r²SCAN+U gives La3MoO6 (R-3) an energy of formation of -3.32 eV per atom. AFQMC on cohesion (against r²SCAN+rVV10) gives alpha-quartz silicon(IV) oxide a correction by AFQMC to the cohesive energy of -0.09 eV per atom. r²SCAN+rVV10 predicts that the (211) surface of KInSe2 (I4/mcm) has a surface energy of 0.45 J/m². r2SCAN meta-GGA predicts that Li2Pt (P6/mmm) has an energy of formation of -0.56 eV per atom.